Calculated properties

substrate-free ZrO₂ film with a thickness of 6 cation layers, cut parallel to the (100) plane of the polar Pca21 crystal, polar axis c, 1×2 cell, bare, doped with 1 Ta for Zr and 1 N for O per 51 Å² cell, dopants in the second cation layer by LDA on r2SCAN+rVV10 geometries (remark: the same calculation in r2SCAN+rVV10 missed its lab check; the doped film is only metastable; the doped film is only metastable with the dopants in the middle) → tantalum segregation energy relative to the mid-slab position, negative values favorable -0.162 eV per Ta